Computed values

ωB97X-D3(BJ) predicts that gaseous AlMe(dmae)⁻ (singlet, anion of: (2-dimethylaminoethoxo)(methyl)aluminium) has a Hirshfeld atomic charge of Al of -0.21 e, a Hirshfeld charge on the CH₃ ligand of -0.40 e and a Hirshfeld charge on the 2-dimethylaminoethoxo ligand of -0.39 e.
HSE06 (relaxed in HSE06) predicts that interstitial H in amorphous Ga-Zn oxide (Ga:Zn = 1:1) (162-atom sample no. 5) (remark: a learned potential made the glass; not checked against measurements; the RPA puts such levels lower in energy) has a (+1/-1) transition level below the conduction band minimum (most stable site for each charge state, hydride only for charge -1) of -0.23 eV and an E_CBM − ε(+1/-1), each charge state in its own ground-state site of -0.06 eV.